First-principles data

formula; system; functional; remark; result
OH/H-terminated Si0.5Ge0.5(100) (OH on Si and H on Ge in each dimer, alternating sides of the row); etch step (*Ge)2(*GeH)Si(OH) + HCl(g) → (*Ge)2SiCl(OH) + *GeH2 (HCl breaking the Si-Ge dimer bond), at the Si atom initially bonded to one O (1.66 Å) and three Ge (2.39, 2.39, 2.46 Å), 2.46 Å bond cleaved, 1.22 nm² surface cell; RPBE//r2SCAN+rVV10; "not checked against measurements; one random arrangement of the alloy"; "adsorption energy ΔE_ads of the unreacted species (more negative = more strongly bound) -0.13 eV; reaction energy from separated reactants to product -0.31 eV"
α-cristobalite SiO2(101) with a single-silanol density of 4.9 nm⁻²; "reaction O-ZrI3* + NH3 → O-ZrI2(NH2)* + HI (co-reactant's ligand exchange; following O-H* + ZrI4 → O-ZrI3* + HI; the grafted Zr is bonded to one O and one OH of the surface), lateral cell size 1.63 nm²"; HSE06-D3(BJ)//r2SCAN+rVV10; not checked against measurements; "binding energy of the reactant to the surface (negative if bound) -1.14 eV; energy of the separated products relative to the separated reactants 1.02 eV; overall reaction energy at the most favourable site found (isolated reactants → isolated products) 0.85 eV; reaction energy ΔE_r before product desorption, referenced to the separated reactants 0.38 eV; desorption energy of the gaseous byproduct 0.64 eV"